Computed values

Task: estimate the DFT-r2SCAN result for hexagonal InNi2Sc (space group P6_3/mmc).
Answer: real permittivity ε′ at 633 nm -3.6 and absorptive part ε2 of the complex permittivity for 633 nm light 11

Q: What does DFT-r2SCAN give for monoclinic trirubidium hydrogen diselenate (space group C2/c)?
A: The hole effective mass at 2° from the c axis is 5.9 m₀ and the mh* along b is 7.1 m₀.